Computed values

SG4 gives the (100) surface of BaAu2GaAl [I-4m2] (6.7 Å film) (remark: doubtful: it includes the strain energy of another functional's geometry) a surface energy of 0.9 J/m2.

HSE06 gives a (11-20)-oriented surface of Cu4Al3 intermetallic [R3m, #160] (6.8 Å film) (remark: doubtful: it includes the strain energy of another functional's geometry) a surface energy of 1.2 J/m2.

PBEsol predicts that the Cs3H2F (1 1 0) surface [I4/mmm, #139] (12.2 Å film) has a surface energy of 0.1 J/m2.

r2SCAN predicts that a (11-20)-oriented surface of NiAgCu2 intermetallic [R3m, #160] (6.6 Å film) (remark: doubtful: it includes the strain energy of another functional's geometry) has a surface energy of 1.4 J/m2.

r2SCAN gives a (1 0 0)-oriented surface of tungsten molybdenum carbide (WMoC) [Pca21, #29] (6.0 Å film) a surface energy of 3.2 J/m2.

HISS gives the (001) surface of CaPd2Sb [Pnma] (9.1 Å film) (remark: doubtful: it includes the strain energy of another functional's geometry) a surface energy of 1.1 J/m2.

MACE-MPA-0 (machine-learned potential) predicts that the (110) surface of Y2CoAg [P4/mmm] (7.1 Å film) has a surface energy of 1.0 J/m2.

MACE-MPA-0 (machine-learned potential) gives a (0 1 0)-oriented surface of iron chromium selenide (FeCr2Se4) [C2/m, #12] (9.0 Å film) a surface energy of 0.5 J/m2.

PET-OMAD-S (machine-learned potential) predicts that a (1 1 0)-oriented surface of Ti3WRu2 intermetallic [P4/mmm, #123] (6.5 Å film) has a surface energy of 2.7 J/m2.

PET-OMAD-S (machine-learned potential) predicts that the (11-20) surface of Al3B2As5 [R3m] (5.6 Å film) has a surface energy of 0.6 J/m2.

r2SCAN gives the (11-20) surface of W2RuIr4Cu [P3m1] (6.8 Å film) a surface energy of 3.2 J/m2.

HSE06 gives the (100) surface of BaSrSi [Pnma] (8.4 Å film) a surface energy of 0.5 J/m2.

HSE03 predicts that a (0001)-oriented surface of TaCo3 intermetallic [P63/mmc, #194] (4.1 Å film) (remark: doubtful: it includes the strain energy of another functional's geometry) has a surface energy of 1.6 J/m2.

r2SCAN gives a (1 1 0)-oriented surface of La2PdAl2 intermetallic [C2/m, #12] (8.4 Å film) a surface energy of 1.1 J/m2.

PBEsol predicts that a (1 0 0)-oriented surface of Ru3Ga2Al intermetallic [Cmmm, #65] (4.2 Å film) has a surface energy of 2.3 J/m2.

vdW-DF2 predicts that a (1 1 0)-oriented surface of WRhPt intermetallic [I4mm, #107] (7.8 Å film) (remark: doubtful: it includes the strain energy of another functional's geometry) has a surface energy of 1.9 J/m2.

HISS+SOC gives a (1 1 0)-oriented surface of lanthanum gold sulfide (La3AuS6) [P-1, #2] (7.1 Å film) (remark: doubtful: it includes the strain energy of another functional's geometry) a surface energy of 0.6 J/m2.

r2SCAN predicts that the (110) surface of LaRhP [I41md] (4.3 Å film) has a surface energy of 1.2 J/m2.

HSE06 gives a (1 1 0)-oriented surface of titanium molybdenum silicide (TiMoSi4) [C2/m, #12] (10.1 Å film) (remark: doubtful: it includes the strain energy of another functional's geometry) a surface energy of 1.6 J/m2.

LDA gives a (1 1 0)-oriented surface of MgScHfFe intermetallic [P4mm, #99] (10.8 Å film) (remark: doubtful: it includes the strain energy of another functional's geometry) a surface energy of 1.5 J/m2.

r2SCAN predicts that a (0 0 1)-oriented surface of TiPt intermetallic [Pnma, #62] (10.9 Å film) (remark: doubtful: it includes the strain energy of another functional's geometry) has a surface energy of 2.1 J/m2.

PET-OMAD-S (machine-learned potential) predicts that the (110) surface of RhSn4 [Ccce] (5.5 Å film) (remark: doubtful) has a surface energy of 0.5 J/m2.

r2SCAN+SOC gives a (10-10)-oriented surface of scandium rhodium arsenide (ScRhAs) [P-62m, #189] (11.4 Å film) (remark: doubtful: it includes the strain energy of another functional's geometry) a surface energy of 1.6 J/m2.

PBEsol gives a (1 0 0)-oriented surface of terbium zirconium antimonide (TbZrSb) [I4/mmm, #139] (4.2 Å film) a surface energy of 1.4 J/m2.